[PBEsol] CsCl-type UAs: electronic DOS in a window of about ±0.4 eV centered on the Fermi energy = 2.208 states/eV per atom, spin polarization around the Fermi energy = 76.92 %, max. atomic spin moment m_s = 2.196 μB; vs observed: UAs (Fm-3m): ordered moment 1.89 μB (for U)
[optB86b-vdW] Pt2Al3 (space group P-3m1): electronic DOS in a window of about ±0.4 eV centered on the Fermi energy = 0.190 states/eV per atom
[rev-vdW-DF2] SnSi3C2Ge2 (space group P3m1), Va_Sn^0 center (site 2 of 2), 48-atom cell: electronic DOS in a window of about ±0.4 eV centered on the Fermi energy = 0.166 states/eV per atom
[rMS-RPBEl] HfFe4Pt (space group F-43m), V substituting for Hf, 1 in 4 (remark: doubtful): electronic DOS in a window of about ±0.4 eV centered on the Fermi energy = 0.826 states/eV per atom, spin polarization around the Fermi energy = -27.67 %, total spin magnetic moment of the cell = 31.73 μB, max. atomic spin moment m_s = 2.181 μB